crystal	system	functional	remark	NQCC C_Q for ¹⁷O [MHz]	EFG asymmetry parameter η
amorphous InGaZnO4 (cooled at 270 K/ps)	O atom (bonded to 1 In and 2 Ga; 2.85 Å from the defect) at an O vacancy (charge 0; the missing O was bonded to 1 In and 2 Ga; nearest metals Ga at 1.4 Å, Ga at 1.5 Å, In at 2.3 Å, In at 3.3 Å and In at 3.7 Å)	DFT (r2SCAN)	such values missed their lab check; a learned potential made the glass; includes a lasting rearrangement of the glass	4.77	0.45